Simulation summary

Task: estimate the r2SCAN on HSE06 geometries result for the complex formed by Fe replacing Ga and Li replacing Ga in GaN (charge -1, spin 3, about Cs symmetry, nucleus: Ga with 4 N at 1.92 to 1.95 Å, 5.23 Å from the atom with the most spin) (remark: a state with opposed spins is lower; not HSE06's ground state).
Answer: ⁶⁹Ga quadrupole coupling constant 12.1 MHz and ∫(ρ↑ − ρ↓) dV over the atom's Voronoi cell -0.005 electrons

Q: What does DD-PBE0 on HSE06 geometries give for the complex formed by Be replacing Ga and Ti replacing Ga in monoclinic Ga<sub>2</sub>O<sub>3</sub> (charge +1, spin 1/2, on the Ga site with 4 O at a mean 1.84 Å and the Ga site with 6 O at a mean 2.00 Å, about Cs symmetry, nucleus: Ga with 6 O at 1.94 to 2.10 Å, 4.18 Å from the atom with the most spin, mean of 2 alike)?
A: The ⁶⁹Ga quadrupole coupling constant is 9.17 MHz and the ∫(ρ↑ − ρ↓) dV over the atom's Voronoi cell is 0.000 electrons.